First-principles data

AgLi3Se2 (space group Cmme) by GGA-PBEsol → ΔEf -0.66 eV/atom
rhombohedral BiPSeTe₂ (space group R3m, no. 160) by PBE+D3(BJ) → mass per unit volume 7.045 g/cm^3, mean nearest-neighbour distance 2.864 Å, lattice parameter a 4.047 Å, c-axis lattice parameter 28.62 Å, mean distance between the phosphorus site and the 6 closest atoms 2.765 Å
orthorhombic CdGeO₄Zn (space group Imma, no. 74) by r²SCAN → theoretical lowest direct bandgap 1.496 eV
RuNiSi4 (space group R-3m), at 6 GPa by WC → electronic density of states near the Fermi level (within about 0.2 eV) 0.335 states/eV per atom
orthorhombic AgO₅SeV (space group Pbcm, no. 57), +0.75% (100) biaxial strain by GGA-PBEsol → mh* (harmonic average over directions) 3.557 m_e, E_strain 0.629 meV per atom, average of the two in-plane principal stresses (tension taken as positive) 1.055 GPa
monoclinic C₂Rh₆S₂Sc (space group Pm, no. 6) by BLYP → electronic density of states near the Fermi level (within about 0.4 eV) 0.646 states/eV per atom
Al5BN6 (space group P3m1) by HSEsol → theoretical lowest direct bandgap 5.525 eV
hexagonal beryllium (Be) (space group P6₃/mmc, no. 194) by r2SCAN+D3(BJ) → electronic density of states near the Fermi level (within about 0.2 eV) 0.055 states/eV per atom, GH 174.3 GPa, VRH-averaged elastic modulus E 361.0 GPa, elastic modulus C11 344.6 GPa, elastic modulus C12 29.98 GPa, elastic modulus C13 0.58 GPa; vs expt.: shear modulus = 141 GPa, Young's modulus = 310 GPa (hcp), C11 = 298.2 GPa (hexagonal), C12 = 26.7 GPa (hcp, single crystal), C13 = 14 GPa (single crystal, 298 K, adiabatic)